Simulation summary

Within SevenNet-0 (machine-learned potential), rhombohedral Cd₅Se₂Te₅Zn₂ (R3m) (+1.6% uniaxial strain along [0001]) is found to have an energy relative to the unstrained structure of 1.150 meV/atom and a stress along the uniaxial loading direction (positive for tension) of 0.717 GPa.
Within PET-OMat-S (machine-learned potential), orthorhombic Co₂Cr (Cmcm) (+2% biaxial strain in the (001) plane, other dimensions held) is found to have an energy relative to the unstrained structure of 12.93 meV/atom and an average of the two in-plane principal stresses (tension taken as positive) of 9.376 GPa.
Within SevenNet-l3i5 (machine-learned potential), hexagonal Al₂Hf₆Pt (P6̄2m) (+0.8% uniaxial strain along [1-100]) is found to have an energy relative to the unstrained structure of 0.304 meV/atom and a stress along the uniaxial loading direction (positive for tension) of 0.619 GPa.
orthorhombic Ag₂BaMnS₄ (I222) (+2.25% shear strain between [001] and [100]) was studied in SevenNet-0 (machine-learned potential) (remark: doubtful: it relaxed to a cell whose proportions differ from the given one's by over 8%), where its energy relative to the unstrained structure equals 0.356 meV/atom and its τ equals 0.219 GPa.